1. elementary reaction cyclo[C(CH3)(SiI2)CHCHCHCH]_ads → cyclo[C(CH3)(SiI)CHCHCHCH]_ads + I_ads over Si-terminated ZrSi2(021) (axis setting c < a < b): RPBE//rev-vdW-DF2 (remark: not checked against measurements) reaction energy (each species adsorbed separately) -1.29 eV
2. the reaction HfNF* → HfN* + F* on Hf/N-terminated HfN(100): r²SCAN+rVV10//rev-vdW-DF2 (remark: the same calculation in rev-vdW-DF2 missed its lab check) activation barrier from the adsorbed reactant 1.20 eV